First-principles data

Q: What does r2SCAN give for an O atom (bonded to 1 In, 2 Ga and 1 Zn; 3.98 Å from the defect) at interstitial H (charge -1; as a hydroxyl; nearest metals Ga at 2.4 Å, Zn at 2.5 Å, In at 2.6 Å, Zn at 2.8 Å and Zn at 2.8 Å) in amorphous phase of In-Ga-Zn-O with 1:3:2 cation stoichiometry (remark: not checked against measurements; a learned potential made the glass; metals trap two of the electrons, and in HSE06 such forms are almost never as stable as charge +1; without the cell's charged background, about 0.2 eV higher per unit of positive charge; with the core hole its sign may differ)?
A: The initial-state O 1s binding-energy shift (relative to its element's mean in the defect-free film) is 0.17 eV and the initial-state O 1s binding-energy shift (relative to the same atom without the defect) is 0.03 eV.

Task: estimate the r2SCAN result for an O atom (neighbours Ga at 1.83 Å (which has 4 O), Ga at 1.86 Å (4 O), In at 2.17 Å (5 O); 2.64 Å from the defect) at an O vacancy (charge 0; the missing O was bonded to 2 In and 2 Ga; nearest metals Ga at 1.5 Å, In at 1.8 Å, In at 2.2 Å, Ga at 2.5 Å and Ga at 3.7 Å) in amorphous indium gallium oxide with an atomic In:Ga ratio of 1:2 (remark: not checked against measurements; a learned potential made the glass; with the core hole its sign may differ).
Answer: initial-state O 1s binding-energy shift (relative to its element's mean in the defect-free film) 0.75 eV and initial-state O 1s binding-energy shift (relative to the same atom without the defect) 0.57 eV

Task: estimate the r2SCAN result for an O atom (bonded to 2 Ga and 1 Zn; 3.57 Å from the defect) at an O vacancy (charge +2; the missing O was bonded to 3 Ga; nearest metals Ga at 2.2 Å, Ga at 2.5 Å, Ga at 2.6 Å, Ga at 3.1 Å and Zn at 3.1 Å) in amorphous gallium zinc oxide with an atomic Ga:Zn ratio of 5:1 (remark: not checked against measurements; a learned potential made the glass; without the cell's charged background, about 0.2 eV higher per unit of positive charge; with the core hole its sign may differ).
Answer: initial-state O 1s binding-energy shift (relative to its element's mean in the defect-free film) -0.26 eV and initial-state O 1s binding-energy shift (relative to the same atom without the defect) 0.01 eV

Q: What does r2SCAN give for an O atom (neighbours In at 2.22 Å (which has 6 O), In at 2.22 Å (5 O), In at 2.25 Å (6 O), In at 2.29 Å (5 O); 2.43 Å from the defect) at an O vacancy (charge +2; the missing O was bonded to 3 In; nearest metals In at 2.3 Å, In at 2.4 Å, In at 2.4 Å, In at 3.2 Å and In at 3.5 Å) in amorphous In-Zn oxide (In:Zn = 5:1) (remark: not checked against measurements; a learned potential made the glass; without the cell's charged background, about 0.2 eV higher per unit of positive charge; with the core hole its sign may differ)?
A: The initial-state O 1s binding-energy shift (relative to its element's mean in the defect-free film) is 0.53 eV and the initial-state O 1s binding-energy shift (relative to the same atom without the defect) is 0.60 eV.

Task: estimate the r2SCAN result for an O atom (bonded to 3 In; to 3 In and 1 Zn without the defect; 2.76 Å from the defect) at an O vacancy holding two H (charge 0; as two H on metals; the missing O was bonded to 1 In, 1 Ga and 2 Zn; nearest metals Ga at 1.6 Å, Zn at 1.9 Å, In at 2.5 Å, Zn at 2.7 Å and Zn at 3.4 Å) in amorphous In-Ga-Zn oxide (In:Ga:Zn = 4:2:3) (remark: not checked against measurements; a learned potential made the glass; with the core hole its sign may differ).
Answer: initial-state O 1s binding-energy shift (relative to its element's mean in the defect-free film) -0.17 eV and initial-state O 1s binding-energy shift (relative to the same atom without the defect) -0.20 eV

Task: estimate the r2SCAN result for an O atom (bonded to 2 Ga and 2 Zn; 3.12 Å from the defect) at interstitial H (charge -1; as H on metal; nearest metals Zn at 1.6 Å, Zn at 2.2 Å, Zn at 2.4 Å, Zn at 2.8 Å and Ga at 2.8 Å) in amorphous gallium zinc oxide with an atomic Ga:Zn ratio of 1:1 (remark: not checked against measurements; a learned potential made the glass; usually not the lowest form at this charge; includes a lasting rearrangement of the glass; without the cell's charged background, about 0.2 eV higher per unit of positive charge; with the core hole its sign may differ).
Answer: initial-state O 1s binding-energy shift (relative to its element's mean in the defect-free film) 0.73 eV and initial-state O 1s binding-energy shift (relative to the same atom without the defect) -0.05 eV

Task: estimate the r2SCAN result for an O atom (bonded to 3 Ga; 2.74 Å from the defect) at an O vacancy with one H 2.4 Å away (charge -1; as H on metal; the missing O was bonded to 4 Ga; the metals nearest to the vacant site are Ga at 1.2 Å, Ga at 1.5 Å, Ga at 3.2 Å, Ga at 3.4 Å and Ga at 3.4 Å) in Ga2O3 (amorphous) (remark: not checked against measurements; a learned potential made the glass; metals trap two of the electrons; without the cell's charged background, about 0.2 eV higher per unit of positive charge; with the core hole its sign may differ).
Answer: initial-state O 1s binding-energy shift (relative to its element's mean in the defect-free film) 0.38 eV and initial-state O 1s binding-energy shift (relative to the same atom without the defect) 0.39 eV

Task: estimate the r2SCAN result for an O atom (bonded to 1 In and 2 Zn; to 2 In and 2 Zn without the defect; 3.05 Å from the defect) at an O vacancy (charge 0; the missing O was bonded to 3 In and 1 Zn; nearest metals In at 1.8 Å, In at 2.0 Å, Zn at 2.5 Å, In at 2.7 Å and In at 3.5 Å) in amorphous indium zinc oxide with an atomic In:Zn ratio of 1:3 (remark: not checked against measurements; a learned potential made the glass; it may ionize in a larger cell; with the core hole its sign may differ).
Answer: initial-state O 1s binding-energy shift (relative to its element's mean in the defect-free film) -0.80 eV and initial-state O 1s binding-energy shift (relative to the same atom without the defect) -0.52 eV

Q: What does r2SCAN give for an O vacancy (charge 0) in amorphous phase of In-Ga-Zn-O with 1:2:1 cation stoichiometry (remark: not checked against measurements; a learned potential made the glass; with the core hole its sign may differ; some sites include a lasting rearrangement of the glass)?
A: The initial-state O 1s binding-energy shift (averaged over the O within 4 Å of the defect, relative to the same atoms without it, mean over 32 sites) is 0.00 eV, the initial-state O 1s binding-energy shift (averaged over the O within 4 Å of the defect, relative to the same atoms without it, lowest of 32 sites) is -0.19 eV, the initial-state O 1s binding-energy shift (averaged over the O within 4 Å of the defect, relative to the same atoms without it, highest of 32 sites) is 0.18 eV and the scatter (1σ) of the initial-state O 1s binding-energy shift (among 32 sites, each averaged over the O within 4 Å of the defect, relative to the same atoms without it) is 0.08 eV.

Q: What does r2SCAN give for an O atom (bonded to 1 Ga and 3 Zn; 3.30 Å from the defect) at an O vacancy with one H 3.7 Å away (charge -1; as H on metal; the missing O was bonded to 2 Ga and 1 Zn; the metals nearest to the vacant site are Zn at 1.4 Å, In at 1.9 Å, Zn at 2.3 Å, Ga at 3.0 Å and Zn at 3.3 Å) in amorphous phase of In-Ga-Zn-O with 1:1:2 cation stoichiometry (remark: not checked against measurements; a learned potential made the glass; metals trap two of the electrons, and in HSE06 such forms are almost never as stable as charge +1; without the cell's charged background, about 0.2 eV higher per unit of positive charge; with the core hole its sign may differ)?
A: The initial-state O 1s binding-energy shift (relative to its element's mean in the defect-free film) is 0.28 eV and the initial-state O 1s binding-energy shift (relative to the same atom without the defect) is -0.41 eV.

Q: What does r2SCAN give for an O atom (bonded to 3 In and 1 Ga; 3.09 Å from the defect) at an O vacancy (charge 0; the missing O was bonded to 2 In and 1 Ga; nearest metals In at 1.6 Å, Ga at 1.7 Å, In at 2.6 Å, In at 3.3 Å and In at 3.6 Å) in amorphous indium gallium oxide with an atomic In:Ga ratio of 2:1 (remark: not checked against measurements; a learned potential made the glass; with the core hole its sign may differ)?
A: The initial-state O 1s binding-energy shift (relative to its element's mean in the defect-free film) is 0.04 eV and the initial-state O 1s binding-energy shift (relative to the same atom without the defect) is -0.09 eV.

Q: What does r2SCAN give for an O atom (bonded to 2 In and 1 Ga; 2.67 Å from the defect) at an O vacancy (charge +2; the missing O was bonded to 2 In and 1 Ga; nearest metals Ga at 2.3 Å, In at 2.5 Å, In at 2.6 Å, Zn at 2.9 Å and In at 3.1 Å) in amorphous phase of In-Ga-Zn-O with 3:2:1 cation stoichiometry (remark: not checked against measurements; a learned potential made the glass; without the cell's charged background, about 0.2 eV higher per unit of positive charge; with the core hole its sign may differ)?
A: The initial-state O 1s binding-energy shift (relative to its element's mean in the defect-free film) is -0.04 eV and the initial-state O 1s binding-energy shift (relative to the same atom without the defect) is -0.03 eV.

Task: estimate the r2SCAN result for an O atom (bonded to 2 In and 2 Zn; 2.98 Å from the defect) at interstitial H (charge -1; as a hydroxyl; nearest metals Zn at 2.4 Å, In at 2.6 Å, In at 2.7 Å, Zn at 2.8 Å and In at 2.9 Å) in amorphous indium zinc oxide with an atomic In:Zn ratio of 2:1 (remark: not checked against measurements; a learned potential made the glass; it may ionize in a larger cell; metals trap two of the electrons, and in HSE06 such forms are almost never as stable as charge +1; includes a lasting rearrangement of the glass; without the cell's charged background, about 0.2 eV higher per unit of positive charge; with the core hole its sign may differ).
Answer: initial-state O 1s binding-energy shift (relative to its element's mean in the defect-free film) 0.38 eV and initial-state O 1s binding-energy shift (relative to the same atom without the defect) 0.24 eV

Task: estimate the r2SCAN result for an O atom (bonded to 4 In; 3.19 Å from the defect) at an O vacancy holding one H (charge +1; as H on metal; the missing O was bonded to 2 In, 1 Ga and 1 Zn; nearest metals Ga at 1.9 Å, In at 2.3 Å, Zn at 2.5 Å, In at 2.7 Å and In at 3.9 Å) in amorphous In-Ga-Zn oxide (In:Ga:Zn = 4:1:1) (remark: not checked against measurements; a learned potential made the glass; without the cell's charged background, about 0.2 eV higher per unit of positive charge; with the core hole its sign may differ).
Answer: initial-state O 1s binding-energy shift (relative to its element's mean in the defect-free film) 0.50 eV and initial-state O 1s binding-energy shift (relative to the same atom without the defect) 0.13 eV

Q: What does r2SCAN give for an O atom (bonded to 1 In and 3 Zn; 3.37 Å from the defect) at interstitial H (charge -1; as a hydroxyl; nearest metals Zn at 2.5 Å, Zn at 2.6 Å, Zn at 2.6 Å, Zn at 2.7 Å and In at 2.7 Å) in amorphous indium zinc oxide with an atomic In:Zn ratio of 1:5 (remark: not checked against measurements; a learned potential made the glass; it may ionize in a larger cell; metals trap two of the electrons, and in HSE06 such forms are almost never as stable as charge +1; includes a lasting rearrangement of the glass; without the cell's charged background, about 0.2 eV higher per unit of positive charge; with the core hole its sign may differ)?
A: The initial-state O 1s binding-energy shift (relative to its element's mean in the defect-free film) is -0.20 eV and the initial-state O 1s binding-energy shift (relative to the same atom without the defect) is -0.52 eV.

Q: What does r2SCAN give for an O atom (bonded to 3 In and 1 Ga; 3.21 Å from the defect) at an O vacancy (charge 0; the missing O was bonded to 3 In and 1 Zn; nearest metals In at 1.8 Å, Zn at 2.1 Å, In at 2.3 Å, In at 2.3 Å and Ga at 3.3 Å) in amorphous phase of In-Ga-Zn-O with 2:1:1 cation stoichiometry (remark: not checked against measurements; a learned potential made the glass; with the core hole its sign may differ)?
A: The initial-state O 1s binding-energy shift (relative to its element's mean in the defect-free film) is 0.24 eV and the initial-state O 1s binding-energy shift (relative to the same atom without the defect) is 0.05 eV.